Relaxed structures from a DFT study of an O vacancy near the interface of orthorhombic Hf0.5Zr0.5O2(100) on amorphous Al2O3

They can include metastable forms and reference structures, such as a clean host or a free molecule. Learned potentials proposed many of the starting structures, and made any amorphous part.

A periodic cell (Al108Hf50O361Zr50), relaxed in HSE06:
569
Lattice="11.3553 11.343 0 -11.2586 11.343 0 0 0 24.4208" pbc="T T T"
O -4.138 15.304 0.042
O -7.693 8.192 0.104
O 3.618 8.177 0.117
O -3.801 8.714 0.111
O 7.54 8.671 0.103
O -6.815 10.78 0.082
O 4.484 10.781 0.093
O -5.041 12.935 0.096
O 6.254 12.95 0.098
O 7.16 15.32 0.056
O 1.375 3.407 0.167
O -2.681 6.122 0.166
O 1.45 14.742 0.181
O -6.553 15.835 0.233
O 4.752 15.849 0.231
O -2.624 17.452 0.175
O -1.241 10.083 0.379
O 10.083 10.079 0.395
O -0.17 6.47 0.519
O -9.479 11.007 0.505
O 1.808 10.992 0.517
O -2.264 13.536 0.492
O 9.024 13.537 0.493
O -0.115 17.81 0.514
Zr -4.884 11.099 0.939
Zr 6.409 11.121 0.945
Zr 4.193 17.74 1.049
Zr -2.439 4.262 1.15
Zr 4.15 6.385 1.054
Zr -9.354 13.002 1.135
Zr 1.967 12.98 1.135
Zr -2.387 15.595 1.147
Zr -0.208 8.33 1.222
Zr -0.155 19.662 1.226
Hf 1.075 5.079 1.42
Hf 1.128 16.414 1.419
Hf -3.756 7.228 1.496
Hf -8.058 9.741 1.461
Hf 3.247 9.736 1.459
Hf -1.383 11.97 1.547
Hf -5.714 14.383 1.461
Hf 5.589 14.397 1.466
Hf -3.701 18.558 1.505
Hf 9.915 11.966 1.553
O -7.482 13.174 1.792
O 3.83 13.179 1.808
O -3.147 10.972 1.96
O 8.154 10.966 1.959
O -0.659 4.059 2.079
O 1.536 8.613 2.07
O -0.609 15.407 2.083
O 1.585 19.969 2.072
O -5.378 6.199 2.233
O 5.928 6.194 2.239
O -1.857 7.936 2.412
O -1.805 19.274 2.418
O 0.417 1.149 2.487
O 2.799 5.653 2.521
O -6.219 10.224 2.455
O 5.087 10.226 2.463
O 0.466 12.497 2.487
O 2.847 16.999 2.517
O -3.951 14.763 2.558
O 7.356 14.769 2.562
O -7.452 8.014 2.73
O 3.855 8.013 2.736
O -5.206 12.568 2.708
O 6.103 12.574 2.709
O 1.627 3.409 2.784
O -2.941 5.684 2.792
O 1.673 14.758 2.796
O -2.892 17.019 2.799
O -0.746 10.297 2.866
O -0.708 21.648 2.878
O 0.384 6.418 3.1
O -4.203 8.562 3.098
O 7.102 8.557 3.099
O -8.656 10.956 3.115
O 2.649 10.962 3.111
O 0.432 17.771 3.094
O -1.858 13.128 3.209
O 9.447 13.129 3.209
O -6.376 15.301 3.209
O 4.931 15.31 3.213
Zr -2.505 9.662 3.705
Zr 8.795 9.66 3.708
Zr -6.91 11.983 3.723
Zr 4.398 11.984 3.725
Zr -0.158 2.899 3.778
Zr 2.114 7.436 3.787
Zr -0.109 14.242 3.78
Zr 2.162 18.781 3.785
Zr -4.713 5.14 3.858
Zr -4.667 16.477 3.861
Hf 3.078 4.092 4.112
Hf -1.419 6.375 4.074
Hf -5.974 8.655 4.085
Hf 5.332 8.655 4.087
Hf -10.501 10.901 4.102
Hf 0.807 10.903 4.1
Hf -3.696 13.191 4.074
Hf 7.611 13.194 4.078
Hf 3.125 15.436 4.115
Hf -1.37 17.717 4.076
O -3.566 11.125 4.63
O 7.74 11.126 4.633
O -8.061 13.374 4.628
O 3.248 13.376 4.633
O -1.285 4.348 4.667
O -5.848 6.626 4.705
O 5.462 6.624 4.708
O 0.964 8.871 4.653
O -1.232 15.692 4.673
O 1.01 20.212 4.655
O 0.159 1.29 5.122
O 2.424 5.834 5.121
O -2.079 8.109 5.083
O -6.605 10.396 5.11
O 4.701 10.397 5.115
O 0.209 12.633 5.123
O 2.47 17.179 5.119
O -2.032 19.451 5.087
O -4.312 14.883 5.181
O 6.993 14.887 5.179
O 1.326 3.553 5.409
O -3.201 5.837 5.378
O -7.74 8.13 5.382
O 3.569 8.128 5.385
O -0.916 10.375 5.443
O -5.439 12.644 5.377
O 5.868 12.645 5.38
O 1.375 14.896 5.417
O -3.152 17.177 5.383
O -0.866 21.717 5.45
O -0.167 6.584 5.807
O -4.668 8.868 5.796
O 6.641 8.869 5.798
O -9.2 11.101 5.829
O 2.107 11.101 5.828
O -2.402 13.383 5.824
O 8.904 13.384 5.824
O -6.899 15.651 5.837
O 4.405 15.653 5.841
O -0.118 17.926 5.809
Zr -2.554 4.09 6.411
Zr 4.235 6.369 6.408
Zr -0.291 8.636 6.403
Zr -4.79 10.904 6.389
Zr 6.517 10.904 6.392
Zr -9.3 13.134 6.405
Zr 2.008 13.134 6.407
Zr -2.505 15.432 6.414
Zr 4.281 17.713 6.407
Zr -0.244 19.978 6.407
Hf 0.968 5.15 6.723
Hf -3.538 7.427 6.712
Hf -8.044 9.702 6.742
Hf 3.265 9.702 6.744
Hf -1.274 11.964 6.725
Hf 10.032 11.964 6.726
Hf -5.758 14.222 6.746
Hf 5.546 14.223 6.746
Hf 1.015 16.493 6.727
Hf -3.49 18.769 6.715
O -0.722 3.999 7.306
O -5.224 6.277 7.256
O 6.084 6.274 7.261
O 1.539 8.604 7.305
O -2.988 10.837 7.316
O 8.318 10.839 7.32
O -7.472 13.074 7.306
O 3.834 13.075 7.312
O -0.675 15.342 7.312
O 1.586 19.948 7.307
O 0.461 1.119 7.727
O 2.737 5.675 7.705
O 0.509 12.463 7.728
O 2.782 17.021 7.703
O -1.777 7.961 7.758
O -6.253 10.213 7.79
O 5.055 10.213 7.794
O -3.991 14.762 7.759
O 7.313 14.764 7.75
O -1.729 19.302 7.762
O -2.852 5.68 7.986
O -7.405 7.963 8.005
O 3.903 7.963 8.008
O -0.658 10.21 8.037
O -5.112 12.502 8.043
O 6.194 12.503 8.045
O -2.805 17.022 7.994
O -0.612 21.553 8.041
O 1.616 3.398 8.056
O 1.664 14.741 8.063
O 0.391 6.305 8.448
O -4.13 8.528 8.45
O 7.176 8.528 8.452
O -8.608 10.821 8.498
O 2.699 10.823 8.498
O -1.845 13.122 8.483
O 9.462 13.124 8.481
O -6.348 15.335 8.488
O 4.958 15.336 8.491
O 0.437 17.648 8.453
Zr -0.189 2.867 9.048
Zr -4.67 5.162 9.009
Zr 2.131 7.384 9.011
Zr -6.861 11.925 9.048
Zr -4.623 16.503 9.016
Zr 2.179 18.727 9.01
Zr -2.452 9.714 9.082
Zr 8.853 9.713 9.085
Zr 4.446 11.925 9.053
Zr -0.141 14.209 9.052
Hf -10.472 10.812 9.299
Hf 0.835 10.813 9.299
Hf 3.111 4.002 9.369
Hf -1.413 6.392 9.352
Hf -5.912 8.573 9.406
Hf 5.396 8.576 9.41
Hf -3.642 13.193 9.423
Hf 7.666 13.191 9.42
Hf 3.16 15.343 9.374
Hf -1.366 17.734 9.359
O -5.917 6.537 9.831
O 5.393 6.539 9.835
O 0.952 8.812 9.926
O -8.046 13.312 9.947
O 0.999 20.153 9.93
O -1.218 4.371 9.999
O -3.577 11.172 9.982
O 7.728 11.171 9.985
O 3.265 13.313 9.957
O -1.169 15.712 10.008
O 2.467 5.734 10.237
O 2.517 17.076 10.238
O 0.214 1.193 10.293
O 0.262 12.536 10.294
O -4.216 14.934 10.346
O 7.102 14.938 10.327
O -1.996 8.118 10.411
O -1.948 19.46 10.419
O -3.228 5.887 10.543
O -6.552 10.333 10.508
O 4.756 10.334 10.51
O -0.987 10.434 10.635
O 10.32 10.433 10.637
O -3.179 17.226 10.553
O 1.32 3.481 10.721
O -7.77 8.06 10.666
O 3.541 8.061 10.67
O -5.508 12.691 10.721
O 5.8 12.693 10.73
O 1.368 14.823 10.728
O -4.515 8.898 11.007
O 6.793 8.896 11.01
O -0.171 6.616 11.173
O -9.184 10.926 11.195
O 2.124 10.924 11.196
O -2.356 13.366 11.168
O 8.953 13.367 11.163
O -6.883 15.579 11.231
O 4.421 15.575 11.242
O -0.128 17.956 11.184
Zr -9.38 12.901 11.529
Zr 1.924 12.898 11.533
Zr -2.681 4.157 11.65
Zr 4.11 6.277 11.641
Zr 4.152 17.619 11.639
Zr -0.239 8.755 11.65
Zr -4.786 10.859 11.701
Zr 6.52 10.858 11.707
Zr -2.628 15.502 11.66
Zr -0.192 20.098 11.653
Hf 0.802 5.055 11.889
Hf 0.845 16.392 11.899
Hf -3.428 7.415 11.959
Hf -3.378 18.758 11.971
Hf -7.913 9.537 12.117
Hf 3.394 9.537 12.125
Hf -1.25 11.95 12.185
Hf 10.058 11.955 12.178
Hf -5.929 14.072 12.232
Hf 5.357 14.06 12.246
O -5.404 6.843 12.339
O 5.909 6.838 12.348
O -0.855 4.129 12.652
O 2.358 5.93 12.728
O -2.866 10.676 12.717
O 8.443 10.687 12.718
O -0.808 15.464 12.668
O 2.4 17.275 12.731
O 1.51 8.535 12.792
O -7.846 13.325 12.767
O 3.448 13.309 12.787
O 1.554 19.88 12.796
O 0.386 1.646 12.925
O 0.435 12.984 12.928
O -4.153 14.722 12.973
O 7.14 14.715 12.957
O -2.998 5.701 13.093
O -1.631 8.078 13.116
O -0.182 10.351 13.111
O -2.94 17.048 13.109
O -1.578 19.432 13.134
O -0.137 21.698 13.114
O -6.101 9.788 13.184
O 5.205 9.788 13.185
O -5.155 12.25 13.213
O 6.147 12.245 13.223
O -7.493 7.705 13.433
O 3.821 7.7 13.438
O -3.916 8.24 13.836
O 7.39 8.266 13.829
O -1.88 1.977 13.902
Al -0.343 2.986 13.939
O 1.362 3.881 13.901
Al -5.681 7.797 13.891
Al 5.634 7.801 13.897
O -8.435 10.438 13.904
O 2.872 10.432 13.913
O -1.825 13.307 13.91
O 1.409 15.224 13.909
Al 2.113 7.161 14.049
Al -0.289 14.318 13.956
Al -2.636 9.497 14.086
Al 8.675 9.511 14.086
O -6.849 15.145 14.14
Al 2.156 18.503 14.054
Al 2.884 2.912 14.188
Al 1.199 9.909 14.205
Al 2.915 14.232 14.213
O 4.444 15.121 14.163
Al 1.25 21.255 14.196
Al -3.329 14.067 14.369
Al 7.961 14.065 14.357
O 0.314 6.373 14.461
O 0.356 17.715 14.479
Al -3.632 5.743 14.74
Al -1.131 7.347 14.728
Al -1.082 18.703 14.746
O -5.387 6.073 14.787
O 5.94 6.074 14.802
Al -4.855 11.665 14.84
Al -3.566 17.067 14.761
Al 6.445 11.662 14.851
Al -7.09 9.94 15.005
Al 4.21 9.937 15.025
Al 4.477 5.175 15.206
Al 4.515 16.509 15.207
O 1.59 8.419 15.293
O -3.539 10.533 15.268
O 7.781 10.547 15.277
O 1.629 19.77 15.297
O -3.223 4.139 15.404
Al 0.965 4.966 15.399
O 2.756 5.812 15.355
O -1.267 9.039 15.383
O -3.14 15.469 15.436
Al 1.009 16.304 15.411
O 2.803 17.16 15.357
O -1.22 20.402 15.407
O -6.039 8.517 15.492
O 5.276 8.517 15.5
O -4.247 13.143 15.495
O 7.05 13.145 15.496
O -0.504 3.876 15.579
O -10.527 10.978 15.638
O 0.766 10.963 15.645
O -8.936 13.462 15.55
O 2.318 13.453 15.57
O -0.446 15.193 15.604
O -2.382 6.587 15.728
O -2.344 17.956 15.737
O -6.243 11.316 15.799
O 5.059 11.314 15.815
O -8.064 9.933 16.53
O 3.24 9.922 16.545
Al -9.59 12.243 16.504
Al 1.65 12.248 16.54
Al -1.943 4.004 16.64
Al -0.31 9.953 16.587
Al -0.237 21.311 16.591
Al -1.871 15.283 16.694
O 4.44 4.895 16.957
Al -5.191 8.134 16.998
Al 6.123 8.142 17.01
Al 2.201 8.634 16.957
Al -3.125 10.292 16.97
Al 8.217 10.299 16.971
O 4.486 16.234 16.96
Al 2.259 19.985 16.954
O 1.159 5.228 17.222
Al -3.929 13.324 17.193
Al 7.383 13.332 17.189
O 1.214 16.581 17.229
O -2.219 2.336 17.251
O -3.457 8.61 17.322
O 7.858 8.624 17.338
O -2.186 13.636 17.338
O -4.662 6.449 17.424
O -1.523 10.869 17.426
O -4.607 17.791 17.444
Al 2.913 5.655 17.481
O 9.823 10.908 17.451
Al -6.952 10.989 17.485
Al 4.325 11.005 17.502
Al 2.967 17.01 17.486
Al -2.755 6.872 17.675
O -4.011 11.627 17.747
Al -2.696 18.215 17.669
O 0.493 1.357 17.769
O 3.076 7.373 17.782
O 0.703 9.158 17.812
O 7.373 11.643 17.771
O -8.44 11.995 17.838
O 0.463 12.672 17.803
O 3.146 18.731 17.772
O 0.774 20.535 17.825
O -5.946 9.421 17.925
O 5.348 9.416 17.936
O 2.816 11.983 17.857
O -4.822 14.559 17.887
O 6.5 14.568 17.89
Al -5.331 16.192 17.922
Al 5.984 16.198 17.913
O -2.325 5.073 17.986
O -2.233 16.42 17.994
Al -1.186 1.221 18.17
O -0.984 7.137 18.271
Al -1.209 12.465 18.331
O -0.929 18.514 18.256
Al 0.212 5.842 18.602
Al 0.256 17.209 18.592
O -6.247 11.609 19.044
O 5.108 11.659 18.993
Al -9.576 12.408 19.183
Al 1.677 12.433 19.19
O 3.086 5.327 19.302
Al 0.035 8.327 19.308
O 3.162 16.7 19.308
Al 0.092 19.683 19.309
O 1.204 6.991 19.499
Al 6.93 11.445 19.476
Al -4.427 11.488 19.46
O 1.269 18.356 19.475
Al -6.286 9.243 19.616
Al 4.994 9.197 19.617
O -3.327 6.799 19.722
O -5.439 16.253 19.689
O 5.907 16.285 19.678
O -3.28 18.141 19.729
O -1.138 2.078 19.757
O 1.671 2.806 19.783
O -0.461 4.704 19.765
Al 3.047 7.233 19.765
O -8.068 9.213 19.845
O 3.219 9.19 19.846
O -1.043 13.527 19.809
O 1.733 14.198 19.752
O -0.393 16.118 19.806
Al 3.113 18.595 19.759
O -6.304 7.498 19.864
O 4.987 7.458 19.87
O -2.379 11.572 19.889
Al -2.27 5.129 19.955
O 0.537 11.186 20.011
Al -2.212 16.492 19.974
O -1.482 8.901 20.143
O -10.721 11.242 20.072
O 8.787 11.489 20.09
O -1.421 20.254 20.149
O -3.188 3.689 20.318
Al 3.05 3.867 20.254
Al 6.301 6.43 20.347
Al -5.002 6.463 20.345
O -6.849 14.11 20.327
O 4.496 14.182 20.342
O -3.162 15.079 20.331
Al 3.107 15.235 20.251
Al 0.059 3.166 20.406
O -4.859 10.038 20.365
O 6.389 10.016 20.363
Al -7.121 12.337 20.402
Al 4.491 12.425 20.444
O -4.383 12.976 20.364
O 6.838 12.975 20.367
Al 0.156 14.587 20.435
O 2.813 11.885 20.511
Al -5.02 14.676 20.481
Al 6.319 14.725 20.482
Al 8.627 13.297 20.646
Al -2.635 13.371 20.633
Al -9.243 10.253 20.729
Al -1.048 10.585 20.66
Al 10.245 10.601 20.687
Al 2.058 10.237 20.751
O 0.817 8.94 20.976
O 0.875 20.297 20.962
Al -2.402 7.689 21.147
Al -2.357 19.048 21.148
O -1.981 5.987 21.563
O -1.939 17.352 21.583
O 3.034 7.173 21.811
O 3.08 18.535 21.803
O 2.499 4.299 21.939
O -6.35 11.648 21.914
O 2.563 15.654 21.942
O -3.563 8.691 22.042
O 7.74 8.718 22.039
O 5.047 11.643 21.969
O 0.185 2.76 22.122
O -4.908 6.268 22.083
Al 6.315 10.296 22.115
Al -5.047 10.35 22.101
O 0.277 14.128 22.141
O -4.842 17.595 22.086
O -5.054 14.854 22.29
O 6.277 14.879 22.292
Al 0.268 8.113 22.413
O -8.546 10.133 22.402
O 2.786 10.094 22.42
O -1.05 10.569 22.41
O 10.294 10.566 22.432
O -2.516 13.421 22.409
O 8.772 13.411 22.414
O 0.517 17.719 22.445
Al 0.315 19.477 22.408
O 0.467 6.357 22.453
O -6.028 8.915 22.538
O 5.297 8.889 22.565
Al 2.174 17.264 22.647
Al 2.126 5.906 22.652
Al -7.73 8.576 22.797
Al 3.595 8.552 22.808
Al 1.76 2.995 22.915
O -1.441 7.983 22.903
Al 1.851 14.337 22.931
O -1.392 19.342 22.912
Al -4.732 7.803 23.105
Al 6.595 7.778 23.115
Al -7.643 11.5 23.134
Al 3.685 11.484 23.106
Al -1.25 6.008 23.295
Al -1.194 17.357 23.302
Al -1.138 2.476 23.432
Al -2.482 9.584 23.392
Al 8.841 9.58 23.42
O -3.91 10.881 23.365
O 7.416 10.864 23.407
O 2.783 12.95 23.398
O -8.555 12.96 23.375
Al -3.974 13.841 23.383
Al -1.068 13.827 23.425
Al 7.332 13.856 23.4
Al -5.206 16.322 23.409
Al 6.103 16.341 23.412
O -1.277 4.234 23.786
O 0.802 8.951 23.831
Al 0.225 10.683 23.816
O -1.211 15.58 23.789
O 0.866 20.293 23.834
Al 0.292 22.029 23.829
O -0.175 1.101 24.241
O -0.12 12.44 24.227
O -5.385 6.706 24.337
O 5.926 6.684 24.34
O 2.428 5.831 24.378
O 2.475 17.183 24.374
